{"compound": "Rh(acac)(CO)2 adsorbed on Rh(211) precovered with 7.9 NH per nm²", "system": "1.78 nm² cell, acac: acetylacetonate", "method": "rev-vdW-DF2", "remark": "this method missed its lab check on clean surfaces; an adsorbed state may be short-lived; it binds differently on the clean surface", "change in adsorption energy from the clean surface (positive if weaker) [eV]": 2.29}
{"compound": "HI adsorbed on Mo(110) precovered with 1.1 PhMe per nm²", "system": "slab cell with a surface area of 1.75 nm²", "method": "rev-vdW-DF2", "remark": "this method missed its lab check on clean surfaces; an adsorbed state may be short-lived; the clean surface's cell may differ in width", "change in adsorption energy from the clean surface (positive if weaker) [eV]": 0.06}